r²SCAN+rVV10 run on indium gallium sulfide InGaS3 (space group #36), species: H2O finished: energy given off on taking up H2O = 0.71 eV per molecule, mass that the first step takes up as H2O = 0.0 %